Crystal & Symmetry & System & Theory & Remark & Result \\
\hline
Ni-Cu compound NiCu$_{2}$ & - & (010)-oriented film, approx. thickness 11 Å, Ag instead of the outermost Cu & WC & - & work function 4.69 eV \\
Y$_{4}$C$_{4}$IBr$_{3}$ & - & two-dimensional structure & r2SCAN meta-GGA & doubtful: it includes the strain energy of another functional's geometry & formation energy -1.34 eV per atom \\
Ta$_{2}$GeTe & No. 44 & - & DFT (PBEsol) & - & density of states within about 0.2 eV of the Fermi level 0.246 states/eV per atom; mean Fermi velocity 3.739 10⁵ m/s \\
tungsten molybdenum silicide (W$_{2}$MoSi$_{6}$) & No. 69 & neutral antisite Mo on the Si sublattice (Mo$_\text{Si}$) (next to 3 Mo, 5 Si and 2 W), relative to the pure elements, supercell of 27 atoms & DFT (PBEsol) & - & formation energy 3.85 eV \\